With DFT (LDA), we obtain for neutral V(As) (site 4 of 7) in In3Al4As7 in Cm (42-atom supercell, elemental reference states) (remark: doubtful: it includes the strain energy of another functional's geometry) an energy of formation of 3.70 eV.
Calculations on a (110) slab of Pb4SnSe5 in C2/m (8.1 Å thin film) with DFT-HSE06 yield an electron affinity of 3.45 eV.
With DFT-PBEsol, we obtain for TaWMo2 in P4/mmm a volume of 15.9 Å^3/atom.
With RPA@r²SCAN, we obtain for NaLi3C2O6 in P-3m1 (remark: doubtful: the cell and its end members may not have kept one structure) an alloy formation enthalpy from the P63/mmc parent compounds Na2CO3 and Li2CO3 of 37.52 meV/atom.
With SOGGA11, we obtain for Ti3NiS6 in P-31c a density of states within about 0.4 eV of the Fermi energy of 0.483 states/eV per atom.
Calculations on WAl3 in Fmmm with DFT-HSE06 yield a volume of 14.9 Å^3/atom.
With DFT-HSE06, we obtain for Sn substituting for Al (site 4 of 4) in Sc3InAl4N8 in Cm (1 in 8) (remark: doubtful: it includes the strain energy of another functional's geometry) a substitution energy E_sub of 4.64 eV.
Calculations on a (110) slab of Zr3Pd2In in P4/mmm (4.4 Å thin film) with DFT-HSE06 (remark: doubtful: it includes the strain energy of another functional's geometry) yield a surface energy of 1.42 J/m².
Calculations on Mn3Ge2 in R-3m with DFT-r2SCAN yield a ΔEf of -0.08 eV atom⁻¹.
With DFT-PBEsol, we obtain for Bi12SnO20 in I23 a Hill shear modulus of 33.89 GPa, an E_VRH of 85.06 GPa, an elastic constant C11 of 122.5 GPa and an elastic constant C12 of 25.57 GPa.
Calculations on MnPt3 in P63/mmc with DFT-HSE06 yield a computed Eg of 0.00 eV.
With DFT-r2SCAN, we obtain for UPt in Cmcm (remark: doubtful: this method may have relaxed the cell to another structure than the given one) a maximum site-projected spin moment of 1.169 Bohr magnetons.